Compound, Space group, System, Method, m_e* [m_0]
cubic ordered Sc0.75In0.25N, "P-43m, No. 215", "(111) biaxial strain, ε = -0.5%", rev-vdW-DF2, 0.32
rhombohedral AuSbSSe, "R3m, No. 160", under an applied pressure of 3 GPa, rSCAN, 0.25